With PBE+D3, we obtain for seifertite (SiO2) (Pbcn) (at 8 GPa) (remark: doubtful: it includes the strain energy of another functional's geometry) an enthalpy with the Pa-3 phase taken as zero of -298.1 meV atom⁻¹.